DFT results

cubic SnNb3, biaxial ε∥ = -2%, (110) plane by DFT-PBEsol => energy relative to the unstrained cell 7.371 meV/atom, mean in-plane stress, positive in tension -4.688 GPa
huanzalaite (WMgO4), -0.5% [010] uniaxial strain by TM => energy relative to the unstrained cell 0.182 meV/atom, uniaxial stress, positive in tension -0.858 GPa
Sn4SeS3 [Pm], -2.4% biaxial strain in the (010) plane by N12 => energy relative to the unstrained cell 4.958 meV/atom, mean in-plane stress, positive in tension -1.275 GPa
Cd7Se3Te4 [R3m], +3.6% shear strain between [1-100] and [0001] by DFT-r2SCAN => energy relative to the unstrained cell 1.685 meV/atom, shear stress 0.463 GPa
Sn3Ge2Si [P3m1, #156], (0001) in-plane biaxial strain of +1.5%, no out-of-plane cell relaxation by MACE-MPA-0 (machine-learned potential) => energy relative to the unstrained cell 4.120 meV/atom, mean in-plane stress, positive in tension 1.472 GPa
β-SnS [Cmcm], +2% biaxial strain in the (010) plane, other dimensions held by DFT-PBEsol => energy relative to the unstrained cell 7.783 meV/atom, mean in-plane stress, positive in tension 2.645 GPa
B19 IrW [Pmma, #51], ε = +2.4% along [001], all other strain components zero by PET-OMAD-S (machine-learned potential) => energy relative to the unstrained cell 14.08 meV/atom, uniaxial stress, positive in tension 12.46 GPa
AlIn6Sb7 [R3m, #160], +1% [0001] uniaxial strain by PET-OMAD-S (machine-learned potential) => energy relative to the unstrained cell 0.722 meV/atom, uniaxial stress, positive in tension 0.693 GPa
CSi7 [P-4m2, #115], -1.5% [110] uniaxial strain by MEAM (force field) => energy relative to the unstrained cell 1.609 meV/atom, uniaxial stress, positive in tension -1.955 GPa
AlAsO4 [C222_1, #20], (001) in-plane biaxial strain of -3%, no out-of-plane cell relaxation by SevenNet-l3i5 (machine-learned potential) => energy relative to the unstrained cell 4.021 meV/atom, mean in-plane stress, positive in tension -1.360 GPa
AlIn5P4Sb2 [Cm, #8], +0.5% [010] uniaxial strain by DFT-r2SCAN => energy relative to the unstrained cell 0.175 meV/atom, uniaxial stress, positive in tension 0.405 GPa
C5H5ClIN [P2_1/m, #11], -0.75% [001] uniaxial strain by rVV10 => energy relative to the unstrained cell 0.043 meV/atom, uniaxial stress, positive in tension -0.161 GPa
ZnCdS2 [P-4m2, #115], biaxial ε∥ = -0.8%, (110) plane by Stillinger-Weber (force field) => energy relative to the unstrained cell 0.976 meV/atom, mean in-plane stress, positive in tension -0.901 GPa
W2TaHfC4 [C2/m, #12], biaxial ε∥ = +1.6%, (001) plane by PET-OMat-S (machine-learned potential) => energy relative to the unstrained cell 10.87 meV/atom, mean in-plane stress, positive in tension 9.602 GPa
InSiTe3, isolated sheet, -1.5% in-plane biaxial strain by DFT-PBEsol => energy relative to the unstrained cell 4.309 meV/atom, mean in-plane stress, positive in tension -1.102 N/m
K2PbCd2Te4 [C2/m], +2% uniaxial strain along [100] by SevenNet-l3i5 (machine-learned potential) => energy relative to the unstrained cell 1.022 meV/atom, uniaxial stress, positive in tension 0.419 GPa
Sm3LaN4 [Pm-3m, #221], ε = -3.6% along [110], all other strain components zero by PET-OMat-S (machine-learned potential) => energy relative to the unstrained cell 18.39 meV/atom, uniaxial stress, positive in tension -10.03 GPa
Sc5Pt4Li [P4/mmm], -1.6% biaxial strain in the (001) plane by DFT-r2SCAN (remark: doubtful) => energy relative to the unstrained cell 7.080 meV/atom
Pt5Yb [P6/mmm, #191], +0.8% [0001] uniaxial strain by DFT-PBEsol => energy relative to the unstrained cell 1.085 meV/atom, uniaxial stress, positive in tension 2.675 GPa
PbSiGe2 [Pmm2, #25], biaxial ε∥ = +0.75%, (001) plane by PET-OMat-S (machine-learned potential) => energy relative to the unstrained cell 0.755 meV/atom, mean in-plane stress, positive in tension 0.564 GPa
ZrHf2Se4Te2 [P-3m1, #164], (0001) in-plane biaxial strain of +1.5%, no out-of-plane cell relaxation by r²SCAN+D3(BJ) => energy relative to the unstrained cell 4.206 meV/atom, mean in-plane stress, positive in tension 1.749 GPa
Sn8Ge7Si [P3m1], +0.5% biaxial strain in the (11-20) plane by GFN1-xTB (tight binding) => energy relative to the unstrained cell 0.266 meV/atom, mean in-plane stress, positive in tension 0.394 GPa
AlGa3O6 [R3], +3% biaxial strain in the (0001) plane by CHGNet 0.3.0 (machine-learned potential) => energy relative to the unstrained cell 20.15 meV/atom, mean in-plane stress, positive in tension 10.54 GPa
Pd6Mg2B [Fm-3m, #225], +1.5% [110] uniaxial strain by SevenNet-l3i5 (machine-learned potential) => energy relative to the unstrained cell 0.905 meV/atom, uniaxial stress, positive in tension 1.269 GPa